PET-OMat-S (machine-learned potential) predicts that VTaSi2 (Pmmm) has a volume per atom of 14.4 Å^3/atom.
GGA-PBE predicts that Li2Fe3TeO8 (P63mc) (at 3 GPa) has a volume per atom of 10.5 Å^3/atom.
GGA-PBE predicts that Rh₂NiCu (Cm, No. 8) (uniaxially strained by +1.5% along [100], zero transverse strain) has an average DOS within approximately ±0.2 eV of the Fermi level of 1.497 states/eV per atom and a Fermi velocity averaged over the Fermi surface of 2.053 10⁵ m/s.
LDA predicts that an atomically thin sheet of HfZrS₄ (strained +3% along both in-plane axes) has an ionization energy of 6.79 eV.
r²SCAN gives Sn2Ge3C7 (P3m1) a volume per atom of 12.8 Å^3/atom.
PET-MAD-S 1.6 (machine-learned potential) gives Zn4Bi2S (P4/mmm) a formation energy per atom of 0.18 eV per atom.
MACE-MPA-0+D3(BJ) (machine-learned potential) gives GeSi5N8 (R-3m) a formation energy per atom of -0.99 eV per atom.
GW (G0W0 from PBE) predicts that Mg₂PI (P3m1, No. 156) has a calculated bandgap of 3.00 eV.
PET-OMat-S (machine-learned potential) gives Ag3Cd (Pnnm) (+1% biaxial strain in the (100) plane) a volume per atom of 18.8 Å^3/atom.
PET-OMat-S (machine-learned potential) predicts that In5Al2P4As3 (R3m) (remark: without LO-TO splitting) has a highest Γ-point phonon frequency of 367 cm^-1.
LDA gives Ge₂STe (Cm, No. 8) (-2.25% biaxial strain parallel to (100), zero out-of-plane strain) a mean NN distance of 2.565 angstrom, a shortest Ge nearest-neighbour distance of 2.484 angstrom and a longest Ge–neighbour distance in the first coordination sphere of 3.015 angstrom.
HSE predicts that an atomically thin sheet of BiSb₃Se₂Te₄ (uniaxial strain of +1.6% in the sheet plane, transverse to the shortest primitive vector) has an EA of 4.32 eV.